First-principles data

LiTlIn2Se4 in R-3m by HSE06 -> calculated direct gap E_g^dir 1.78 eV, calculated E_g^SOC 0.91 eV
tetragonal ZnAl2GeP4 in I-42m by HSE06 -> calculated direct gap E_g^dir 2.29 eV, calculated E_g^SOC 2.03 eV, ρ 3.23 g cm⁻³, formation energy ΔE_cp relative to the most competing phases 4 meV per atom